a mean-field microkinetic model on rev-vdW-DF2 (worse than guessing on published processes) gives thermal ALD of CuAl2 on Al-terminated θ-CuAl2(001) from Cu(dmap)2, then Al(N(CH3)2)3, then H2 (doses: 10 Pa for 2 s then 100 Pa for 10 s then 100 Pa for 10 s, with 5 s purges, dmap: 1-dimethylamino-2-propoxide) (remark: this model missed its lab check; the precursor already loosens a ligand as it lands; the model has no sink for the precursor's carbon, so any that stays limits growth; saturation is unsure, as dense layers rebuild the surface; no growth of CuAl2, with solid C favoured; that may be false, as this functional puts deposition too far uphill) a net growth per cycle of aluminum at a deposition temperature of 300 °C of 0.00 atoms/nm² and a net growth per cycle of copper at a deposition temperature of 300 °C of 0.023 atoms/nm².
a mean-field microkinetic model on r²SCAN+rVV10//rev-vdW-DF2 (worse than guessing on published processes) gives the thermal ALD recipe for RhAl that doses [RhCl(PF3)2]2 first, AlI3 second and H2 last onto (110)-oriented, Al/Rh-terminated RhAl (doses: 10 Pa for 2 s then 100 Pa for 10 s then 100 Pa for 10 s, with 5 s purges) (remark: this model missed its lab check; growth from the precursor alone may be false; self-limited growth) a net growth per cycle of aluminum at a deposition temperature of 300 °C of 6.5 atoms/nm² and a net growth per cycle of rhodium at a deposition temperature of 300 °C of 6.5 atoms/nm².